Q: What does r²SCAN give for rhombohedral caesium lead fluoride?
A: The largest energy harvesting figure of merit e31,f²/ε is 7.9 GPa.

Task: estimate the r²SCAN+rVV10 and r²SCAN result for monoclinic AgC12N2H8Cl in C2.
Answer: largest energy harvesting figure of merit e31,f²/ε 0.28 GPa